Calculated properties

1. Cu3Cd2Mn3Tc8O24 (space group Pm-3): r2SCAN+U stabilisation energy of non-collinear magnetic order with respect to the lowest-energy collinear order 10.9 meV per magnetic atom, noncollinear stabilization energy with the crystal structure held fixed 12.7 meV per magnetic atom, noncoplanar energy gain ΔE vs. the lowest collinear or coplanar spin arrangement 0.0 meV per magnetic atom, energy lowering from the trial's own spin structure to the most stable one found, whether collinear or non-collinear 10.9 meV per magnetic atom, angle between moments on the nearest non-collinearly aligned neighbours 114 deg, net moment per magnetic atom from an unconstrained noncollinear calculation 0.61 μ_B